DFT results

Formula, Symmetry, System, Functional, Median mean free path of heat-carrying phonons [nm], Thermal-conductivity-weighted median phonon group velocity [km s⁻¹], τ_median of heat-conducting phonons [ps]
InCrCl6, "C2, No. 5", 300 K, r2SCAN+U+rVV10, 37, 2.2, 15
Ca3Sc2(SeO3)6, "R-3c, No. 167", 300 K, DFT (r2SCAN), 23, 2.5, 6.9
PdAu2F8, "P2_1/c, No. 14", 600 K, DFT (r2SCAN), 7.4, 1.5, 4.7
Ta3S2, "Aem2, No. 39", 600 K, DFT (r2SCAN), 36, 2.3, 19
petedunnite (CaZnSi2O6), "C2/c, No. 15", 600 K, DFT (r2SCAN), 4.3, 3.5, 1.4
LaSeF, "P6_3/mmc, No. 194", 600 K, DFT (r2SCAN), 8.6, 2.3, 4.0
NiGeO3, R-3, at 300 K, r2SCAN+U, 77, 4.0, 15
perovskite LaZrO2N, -, 300 K, DFT (r2SCAN), 24, 3.1, 8.6
Cd2SnSiAs4, "I-42m, No. 121", 600 K, r2SCAN+rVV10, 38, 1.9, 18
CaLa2PdO6, "P2_1/c, No. 14", 600 K, DFT (r2SCAN), 18, 2.9, 4.1
ordered Ba0.25Sr0.75S, "P4/mmm, No. 123", 300 K, r2SCAN+rVV10, 47, 2.4, 18
Rb2Ba6Sb5HO, I4/mcm, at 300 K, r2SCAN+rVV10, 20, 1.7, 10
CuWO3F2, P21/m, at 300 K, DFT (r2SCAN), 10, 2.4, 4.1
KPuO2(CO3), "P6_3/mmc, No. 194", 300 K, DFT (r2SCAN), 12, 2.3, 5.0
La2TiS5, "Pnma, No. 62", 300 K, DFT (r2SCAN), 26, 2.8, 8.6
Cr3Si-type Mo3Pt, -, 300 K, DFT (r2SCAN), 26, 2.3, 11